Crystal & Symmetry & Functional & Energy offset between the first and second valence bands [eV] \\
\hline
NaLiGaBr3 & P21/m, no. 11 & r2SCAN+rVV10 & 0.03 \\
C32H40N2S2 & P-1, no. 2 & r2SCAN+rVV10 & 1.06 \\
Ag2Hg3US6 & C2/m & r2SCAN+rVV10 & 0.01 \\
CePH & P63/mmc, no. 194 & DFT (r2SCAN) & 0.59 \\
C28H40N2 & P-1, no. 2 & r2SCAN+rVV10 & 0.02 \\
CsTbCdTe3 & Cmcm & r2SCAN+rVV10 & 0.05 \\
SrLa2Se4 & Fd-3m, no. 227 & r2SCAN+rVV10 & 0.00 \\
Rb4YAc3O8 & R-3m, no. 166 & DFT (r2SCAN) & 0.00 \\
K2NaMgBr5 & Cmc21 & r2SCAN+rVV10 & 0.00 \\
GaBF4 & I-42m, no. 121 & DFT (r2SCAN) & 2.25 \\
Ca2SbF & Cmce & r2SCAN+rVV10 & 0.82 \\
CuGaTeSe & I212121, no. 24 & r2SCAN+rVV10 & 0.00 \\
K3ZnCl5 & I4/mcm & r2SCAN+rVV10 & 0.03 \\
orthorhombic inverse perovskite Ca3SiO & Pnma, no. 62 & DFT (r2SCAN) & 0.00 \\
Hf2TeSe3 & P-3m1 & r2SCAN+rVV10 & 0.00 \\
C13H15ClN4O3 & P1, no. 1 & r2SCAN+rVV10 & 0.04 \\
Tl3PmSm2S6 & C2/m & r2SCAN+rVV10 & 1.07 \\
LaY5N6 & C2/m & DFT (r2SCAN) & 0.00 \\
Pr3Si6N11 & P4bm, no. 100 & DFT (r2SCAN) & 0.14 \\
BiInSe3 & Pnma, no. 62 & r2SCAN+rVV10 & 0.00 \\
LiMoO2(PO4) & P21/c, no. 14 & DFT (r2SCAN) & 0.00 \\
LuMg2MnH8 & P-3m1, no. 164 & DFT (r2SCAN) & 0.00 \\
ZnCoRhO4 & Imma, no. 74 & r2SCAN+U & 0.17 \\
dysprosium aluminate & Pnma, no. 62 & DFT (r2SCAN) & 0.00 \\
inverse spinel MgGa2O4 & Imma & DFT (r2SCAN) & 0.07 \\
Na2Sr2USe6 & C2/m, no. 12 & r2SCAN+rVV10 & 0.25 \\
Sr2Hf3O8 & C2/m, no. 12 & DFT (r2SCAN) & 0.07 \\
Ba7Sn(BO3)6 & R-3, no. 148 & DFT (r2SCAN) & 0.00 \\
BaBeCl4 & P21/m, no. 11 & r2SCAN+rVV10 & 0.00 \\
Rb3H2(BH4) & Cmc21, no. 36 & DFT (r2SCAN) & 0.01 \\
CsDySnI6 & P312, no. 149 & r2SCAN+rVV10 & 0.78 \\
Li2SrPbCl6 & R3 & r2SCAN+rVV10 & 0.52 \\